Simulation summary

- nitrogen incorporated in place of oxygen in an amorphous In-Ga-O network (In-to-Ga ratio of 1 to 5), Fermi level at the conduction-band minimum, relative to ½N2 and ½O2: r2SCAN (remark: a learned potential made the glass; not checked against measurements, and a related check on crystals missed; a single hole may be bound too weakly) site-to-site standard deviation of the formation energy in charge state 0 0.22 eV
- amorphous Ta2O5 with 4.7 OH/nm², reaction O-H* + O-AlCl2* → (O)2AlCl* + HCl (later ligand exchange; following O-H* + AlCl3 → O-AlCl2* + HCl; the grafted Al is bonded to one O and two OH of the surface), periodic surface cell, 1.27 nm²: r²SCAN+rVV10 (remark: not checked against measurements; one patch of a glass that a learned potential made) ΔE to the non-interacting products (reaction energy) 1.45 eV, reaction energy ΔE before by-product desorption, products adsorbed 1.11 eV, desorption energy of the gas-phase product 0.35 eV
- reaction Ni(Me-amd)2* → Ni(CH3NC(CH3)NCH2)(Me-amd)* + H* on Ni/Si-terminated NiSi(111) precovered with 3.9 I per nm², 1.54 nm² cell, Me-amd: N,N'-dimethylacetamidinate: r²SCAN+rVV10//rev-vdW-DF2 (remark: the same calculation in rev-vdW-DF2 missed its lab check on clean surfaces' barriers; the barrier may be far too high, as the path may not begin at the reactant's lowest pose; the layer rearranges into a higher form than its reference, and a lower one may exist) ETS relative to the gas-phase reactant -2.73 eV, ΔEa,app (covered − clean), with gas-phase reference states 1.13 eV
- cubic diamond (carbon), Sr(C), 1 × 10^20 defects per cm^3, each with charge +1 and 3 unpaired electrons, no phonon scattering by free carriers: r²SCAN + T-matrix and Boltzmann transport (remark: this method missed its lab check on dopants that give free carriers; leaves out scattering by the defect's spin or reorientation) κL (300 K, boundary MFP 20 nm) 58.5 W/mK, κL (300 K, boundary MFP 100 nm) 146 W/mK, κL (300 K, boundary MFP 1000 nm) 250 W/mK
- O on N's site with added H near the interface of Si3N4 on the polar faces of GaN, 6.0 Å into the GaN from interface 2, the N face, (000-1), of GaN against Si3N4: HSE06 (remark: one site in one model) net spin moment, q = +1 1 Bohr magnetons, peak single-atom spin from Hirshfeld population analysis, on Ga, in the +1 charge state 0.30 Bohr magnetons
- rutile germanium dioxide, Ag(Ge), charge 0, spin 1/2, about D2h symmetry, nucleus: Ge with 6 O at 1.86 to 1.92 Å, 2.92 Å from the atom with the most spin, mean of 2 alike: PBEsol on HSE06 geometries ⁷³Ge NQCC (eQV_zz/h) -20.0 MHz, N↑ − N↓ in the atom's Voronoi cell 0.000 electrons
- H2C2O4-mediated scission of the Ti–O bond of the TiO2 cluster model Ti(OH)3-OTi(OH)3 in water, 3 additional explicit waters, etchant concentration 1 mol/L, via initial coordination of the entering group to the metal: ωB97M-V/C-PCM//B3LYP-D4 (remark: this method missed its lab check; includes the metal's uptake of water; the metal may hold too few waters; forms with a further bridge, which can be much lower, were left out) ΔG of the reactant complex vs. separated reactants (25 °C) -17.4 kJ mol⁻¹, activation free energy from the separated reactants to the first transition state (Ti–O bond formation) at 25 °C 9.6 kJ mol⁻¹, Gibbs free energy at 25 °C of intermediate Int1 (after the metal binds a new ligand other than water, before bond cleavage) referenced to the infinitely separated reactants -45.2 kJ mol⁻¹, G(INT2) − G(separated reactants) at 25 °C (bond intact, new non-aqua ligand on the metal) -85.2 kJ mol⁻¹, relative Gibbs energy of TS3 (Ti-O scission, 25 °C, separated reactants = 0) -28.3 kJ mol⁻¹, G_rel of the product complex (25 °C, reference: infinitely separated reactants) -53.8 kJ mol⁻¹
- HfSiO4 (I41/amd), Al on Si's site next to F on O's site, charge +1, spin 1/2, about C1 symmetry, nucleus: Si with 4 O at 1.63 Å, 3.28 Å from the atom with the most spin: HSE06 (remark: the isotropic part lacks core polarization) A_iso(²⁹Si) 2.27 MHz, anisotropic ²⁹Si hyperfine constant b (A∥ = a + 2b) -0.33 MHz
- rutile GeO2 (P42/mnm) doped with Cl on 2.08% of the O sites (1.5×10²¹ cm⁻³), periodic charge-neutral doping, pristine r2SCAN lattice constants, SOC not included: r2SCAN (remark: the same calculation in HSE06 missed its lab check) Fermi level with the valence band maximum set to zero 3.700 eV, energy upshift ΔE of the fundamental absorption edge 1.483 eV, electron optical effective mass 0.495 m₀, plasma energy Ep without background dielectric screening 2.04 eV
- Ru(0001) covered by a quarter monolayer of hcp-hollow O in a (2×2) structure, band of the bend of CH bonded to two C and Pt (the 2nd highest in wavenumber of 7 such; one mode per cell) at the reacting site after the step Pt(MeCp)Me3 → Pt(MeCp)Me2* + Me*, supercell cross-section 1.0 nm²: rev-vdW-DF2 (remark: such values missed their lab check in r2SCAN+rVV10; the product may have lower forms) harmonic normal-mode frequency 1201 1/cm
- reaction Mo((CH3)3CN)2Cl2* → Mo(CH3C(CH2)(CH3)N)((CH3)3CN)Cl2* + H* on Mo(110) precovered with 9.1 NH per nm², cell cross-section 1.75 nm^2: optB88-vdW//rev-vdW-DF2 (remark: the same calculation in rev-vdW-DF2 missed its lab check on clean surfaces' barriers; the layer has a lower arrangement that the search missed; the layer rearranges into a higher form than its reference, and a lower one may exist) ETS relative to the gas-phase reactant -2.32 eV, ΔEa,app (covered − clean), with gas-phase reference states 2.41 eV
- monoclinic HfO2 (P21/c), vanadium (V, which isn't a vacancy) on Hf's site, charge -2, spin 3/2, about C1 symmetry, nucleus: O with 2 Hf at 1.99 to 2.01 Å and 1 V at 2.09 Å, 2.09 Å from the atom with the most spin: DD-PBE0 on HSE06 geometries isotropic ¹⁷O hyperfine constant A_iso 1.57 MHz, axial component of the ¹⁷O hyperfine tensor, (A∥ − A_iso)/2 0.54 MHz, oxygen-17 quadrupole coupling constant (QCC) -0.60 MHz, N↑ − N↓ in the atom's Voronoi cell 0.033 electrons